DFT results

| compound | case | functional | remark | solute segregation energy with respect to the most stable solute site in bulk Mo (negative for attraction) [eV] |
|---|---|---|---|---|
| asymmetric Σ51 (1 -4 0)/(-10 -2 7) grain boundary (48.9°) in bcc Mo with an interstitial O atom | site 10 of 121, sorted from most to least stable with an ML potential, 0.81 solute atoms nm⁻² | PBEsol | not checked against measurements; the solute changed the boundary's structure | -2.42 |